First-principles data

## adsorbate-free Cu (111) facet, C atom (bonded to 3 H and Al) of intact adsorbed AlMeCl2, at a coverage of 1.14/nm²
r²SCAN+rVV10 results
bond length C-H: 1.09 Å
bond length C-Al: 1.95 Å
height above the adsorbate-free surface's top heavy atom: 3.4 Å

## non-crystalline In–Ga–Zn oxide with [In]:[Ga]:[Zn] = 1:3:6, metal with a share of the trapped electrons at an O vacancy (charge 0)
r²SCAN ΔSCF results
remark: not checked against measurements; a learned potential made the glass; some sites may ionize in a larger cell; some sites include a lasting rearrangement of the glass
core-level Zn 2p binding-energy shift (relative to its element's mean in the defect-free film, highest of 24 sites where that is Zn): 0.44 eV
scatter (1σ) of the core-level Zn 2p binding-energy shift (over 24 sites where that is Zn): 0.24 eV